First-principles data

Within r²SCAN+rVV10, U3ZrSb5 (P63/mcm) is found to have a largest site-resolved magnetic moment of 2.52 μ_B, a magnetisation μ0M of 0.40 T, a magnitude of the spin polarization at the Fermi level of 72 % and an energy of the lowest non-ferromagnetic order relative to the ferromagnetic state of 7 meV per magnetic atom.